Simulation summary

We ran PBEsol (partly with r2SCAN force constants) + T-matrix and Boltzmann transport on Be_Sn in rutile SnO₂ (defect charge -2, Be in a relaxed off-site position, scattering by free carriers excluded, 1e20 defects per cm³) (remark: the same calculation in r2SCAN missed its lab check on dopants that give free carriers; the defect's scattering is probably a little low) and found that its in-plane (⊥ c) lattice thermal conductivity at 300 K is 19.5 W/m·K and its lattice contribution to the thermal conductivity in the c direction at 300 K is 27.5 W/m·K.
When germanium (space group Fd-3m) with a substitutional zinc concentration of 1.4×10²¹ atoms/cm³ (3.12 at.%) (periodic dopants in charge state q = 0, undoped lattice parameters from r2SCAN, w/o SOC, CB edge taken as E_c(L)) is calculated with LAK on r2SCAN geometries (remark: the same calculation in HSE06 missed its lab check), the Burstein–Moss shift of the undoped host at the same hole concentration in the rigid-band approximation is 1.239 eV, the optical hole mass with E_F shifted rigidly in the undoped host bands to give the same hole count is 0.372 m_0 and the unscreened ħω_p (undoped host, rigid bands, same hole concentration) is 3.18 eV.
We ran DD-r2SCAN on Al on Ga's site next to a vacancy of Zn in InGaZnO4 (P2/m) (with its cations ordered, net spin 1 μB at charge +1 and 0 μB at charge 0) (remark: one charge is never the lowest (negative U); from an extrapolated curve; such barriers missed their lab check, and real ones can be far lower) and found that its classical hole capture barrier at charge 0 from the configuration coordinate diagram is 0.05 eV.
We ran DD-PBE0 on HSE06 geometries on the Mn_Ga–S_N center in GaN (charge +1, spin 2, about Cs symmetry, nucleus: Ga with 4 N at 1.93 to 1.96 Å, 2.95 Å from the atom with the most spin) (remark: the isotropic part lacks core polarization) and found that its isotropic hf interaction constant a of ⁶⁹Ga is 14.3 MHz and its ⁶⁹Ga anisotropic hyperfine parameter b (A∥ = a + 2b) is 0.96 MHz.
When interstitial H in amorphous In-Ga-Mg oxide (In:Ga:Mg = 1:1:1) (154-atom sample no. 6) is calculated with HSE06 (relaxed in HSE06) + transition-state theory with r2SCAN prefactors (remark: a learned potential made the glass; the activation energy is too high, to judge by measurements on In-Ga-Zn oxides), the lg(D / cm² s⁻¹) at 100 °C, Fermi level at E_C, with trapping at charge -1 is -20.4, the lg(D / cm² s⁻¹) at 200 °C, Fermi level at E_C, with trapping at charge -1 is -16.2, the lg(D / cm² s⁻¹) at 300 °C, Fermi level at E_C, with trapping at charge -1 is -13.5 and the lg(D / cm² s⁻¹) at 400 °C, Fermi level at E_C, with trapping at charge -1 is -11.6.
When B–O bond cleavage in B(OH)₂-OSi(OH)₃ (a borosilicate glass cluster model) by HF₂⁻ in aqueous solution (1 M etchant, 4 more waters treated explicitly, associative channel) is calculated with ωB97M-V/SMD//B3LYP-D4 (remark: this method missed its lab check), the gas-phase electronic energy component of the Gibbs free energy of activation at 25 °C is -80.1 kJ mol⁻¹, the contribution of implicit solvation to the free energy of activation at 25 °C is 42.3 kJ mol⁻¹, the zero-point vibrational energy (ZPVE) contribution to the Gibbs energy of activation at 25 °C is 14.7 kJ mol⁻¹, the thermal contribution to the activation enthalpy (excluding zero-point energy) at 25 °C is -5.8 kJ mol⁻¹ and the entropic barrier −TΔS‡ at 25 °C is 66.4 kJ mol⁻¹.
We ran DFT-HSE06 on Si in place of C close to the boundary between the SiO₂ film and the 4H-SiC(112̄0) substrate (4H-SiC side of interface 1, depth 6.8 Å, site with 4 Si neighbors) (remark: one site in one model; this method missed its lab check) and found that its Fermi-contact term A_iso for Si-29, atom of highest spin density, q = +2 is -4.3 MHz.
When diffusion of the pair of substitutional Mo and a vacancy on Ni sites along the Σ5 (310)[001] symmetric tilt grain boundary in CsCl-type NiAl is calculated with DFT-PBEsol (remark: not checked against measurements; a lower path may exist), the diffusion barrier along [001] is 2.26 eV.
We ran RPBE ΔSCF on r2SCAN+rVV10 geometries on a Mo atom (bonded to 8 C, and to 4 W of the surface) of intact adsorbed Mo(C6H6)2 on W(110) (clean surface) (surface coverage 0.88 nm⁻²) (remark: not checked against measurements; partly dissociated, with a bond stretched by over 18%; less sure for a transition metal in a compound) and found that its work-function-corrected Mo 3d5/2 binding energy shift vs. Mo with 12 bonded C neighbours in Mo(C₆H₆)₂ vapour (Φ of the adsorbate-free surface added) is 0.02 eV.
When an O vacancy near the interface of GeO2 on Ge(001) (0.4 Å into the amorphous GeO2 from interface 1, at a site bonded to 2 Ge) is calculated with TASK (remark: one site in one model; the same calculation in HSE06 missed its lab check), the disproportionation energy U_eff for 2 D^q → D^(q+1) + D^(q−1), q = 0 is 1.78 eV and the disproportionation energy U_eff for 2 D^q → D^(q+1) + D^(q−1), q = -1 is -0.55 eV.
When the aqueous cleavage of the Si-Si bond of SiF3-SiH2BH3⁻ (a cluster model of boron-doped silicon) by F⁻ (1 M etchant, 3 more waters treated explicitly, associative channel) is calculated with r2SCAN-D4/SMD//B3LYP-D4 (remark: this method missed its lab check; continuum solvation is poor at so high a charge), the reactant-complex free energy at 25 °C, referenced to the free reactants is 36.1 kJ mol⁻¹, the Gibbs free energy of the intermediate (adduct) relative to the separated reactants at 25 °C is 12.8 kJ mol⁻¹, the Gibbs energy of the second transition state relative to the separated reactants (Si-O forms, Si-Si breaks and H transfer, 25 °C) is 107.7 kJ/mol and the Gibbs free energy of the product complex relative to the separated reactants at 25 °C is -108.1 kJ mol⁻¹.
When an O atom (bonded to 2 In and 3 Zn; 3.89 Å from the defect) at interstitial H (charge +1; as a hydroxyl; nearest metals Zn at 2.3 Å, Zn at 2.4 Å, Zn at 2.5 Å, Zn at 2.6 Å and Zn at 3.1 Å) in amorphous In-Zn oxide (In:Zn = 1:5) is calculated with HSE06 on r2SCAN geometries (remark: such values missed their lab check; a learned potential made the glass), the ¹⁷O quadrupolar coupling constant C_Q is -1.06 MHz.
When an unsupported (101) nanosheet comprising 6 cationic layers of t-HfO₂ (P42/nmc) (indexed on a 3.6 × 3.6 × 5.2 Å cell, with 2 H2O taken up on each face, doped with 2 Gd for Hf and 1 O vacancy per 45 Å² cell, dopants in the outermost cation layer at the face with the lower vacuum level before doping) is calculated with r2SCAN on r2SCAN+rVV10 geometries (remark: not checked against measurements; includes the doped film's leaving its phase; sensitive to the arrangement of H), the doping-induced shift in the vacuum-level offset (high-E_vac side minus low-E_vac side, as assigned before doping) is 3.19 eV.
When gaseous SnCl3(OAc) (name: (acetato)trichlorotin) is calculated with binary-encounter-Bethe (BEB) theory on G0W0 levels//ωB97X-D3(BJ) (remark: this method missed its lab check), the σ_max (total electron-impact ionization) is 20.5 Å².
When Hf segregant at the Ti-terminated Cu(111)/TiN(111) coincidence interface (0.66 nm² of interface per solute atom, surface cell ratio 4:3, relative rotation 30°, residual TiN strain -2.4% / -2.4%) is calculated with RPBE (remark: not checked against measurements; an idealized interface, with no sites tried inside the TiN), the solute segregation energy to the lowest-energy site from a substitutional site in bulk Cu (negative if bound) is -0.13 eV.
We ran HISS + one-dimensional multiphonon theory with HSE06 coupling on the Mg_Ga–V_Ga center in beta-Ga₂O₃ (first Ga site 4-coordinate by O, mean 1.84 Å, second Ga site 6-coordinate by O, mean 2.00 Å, spin-only moments 2 μB (charge -2) and 1 μB (charge -3), charge -3 in a higher-lying local minimum) (remark: the pair isn't bound at some charges; the host also self-traps holes; its two charges lie on unlike sites; from an extrapolated curve; other routes probably dominate; such values missed their lab check badly, and real capture can be far faster) and found that its σ_p(T = 300 K) for direct multiphonon capture of a hole at a defect of charge -3 is 6.5e-20 cm².